Computed values

r2SCAN predicts that monoclinic intermetallic FeRu$_2$Ir$_3$ (space group P2$_1$/m, No. 11) has a plasma frequency of 3.48 eV, a rms Fermi velocity of 2.57 ×10⁵ m/s, a resistivity times mean free path of 11.7 ×10⁻¹⁶ Ω m², a lowest plasma frequency of 3.07 eV, a highest plasma frequency of 3.90 eV and a resistivity times mean free path along best axis of 9.39 ×10⁻¹⁶ Ω m². r2SCAN gives La6RuZn5 (space group Immm) a plasma frequency of 3.01 eV, a rms Fermi velocity of 3.50 ×10⁵ m/s, a resistivity times mean free path of 20.3 ×10⁻¹⁶ Ω m², a lowest plasma frequency of 2.81 eV, a highest plasma frequency of 3.33 eV and a resistivity times mean free path along best axis of 16.7 ×10⁻¹⁶ Ω m².